Computed values

Q: What does r2SCAN give for Mo3S4Se2 [P-3m1]?
A: The density of states at the Fermi level is 0.435 states/eV per atom.

Q: What does SevenNet-0 (machine-learned potential) give for PdCu5Sn2 [Pm]?
A: The shear modulus (Hill average) is 19.86 GPa, the Young's modulus (Hill average) is 56.43 GPa, the Poisson's ratio (Hill average) is 0.421, the longitudinal speed of sound in a polycrystal is 3.956 km/s, the transverse speed of sound in a polycrystal is 1.464 km/s and the elastic Debye temperature is 201.4 K.